Calculated properties

## Rb4KNaAu2O2 in P4/mmm, tetragonal, (1+1) SL
revPBE results
electron effective mass: 0.37 m_e

## H2Cd2O2BrCl in P3m1, trigonal, (2+2) SL
PBEsol results
electron effective mass: 0.27 m_e

## AlGaAsP in Pmm2, orthorhombic, (2+2) SL
PBE results
electron effective mass: 0.14 m_e

## TaNbO4F2 in Pmmm, orthorhombic, (3+3) SL
PBE results
electron effective mass: 0.60 m_e